Simulation summary

gas-phase protolysis CoCp(CO)2 + HCOOH → Co(HCOO)(CO)2 + CpH
functional: ωB97M-V//ωB97X-D3(BJ)
Eckart tunneling correction factor at 100 °C for the highest transition state on the triplet path: 2
Eckart tunneling correction factor at 200 °C for the highest transition state on the triplet path: 1.6
Eckart tunneling correction factor at 300 °C for the highest transition state on the triplet path: 1.4
Eckart tunneling correction factor at 400 °C for the highest transition state on the triplet path: 1.3

gas-phase ligand exchange between AlH(CH3)2 and SiH3N(CH3)2 to form AlH(N(CH3)2)(CH3) and SiH3CH3
functional: ωB97M-V//ωB97X-D3(BJ)
Eckart tunnelling factor κ at 100 °C for the highest TS: 1.1
Eckart tunnelling factor κ at 200 °C for the highest TS: 1
Eckart tunnelling factor κ at 300 °C for the highest TS: 1
Eckart tunnelling factor κ at 400 °C for the highest TS: 1